According to DD-RSH-CAM with spin-orbit coupling, Ag2CdSiTeSe3 (Cm) has a calculated bandgap difference (lowest direct − fundamental, DD-RSH-CAM) of 0.02 eV.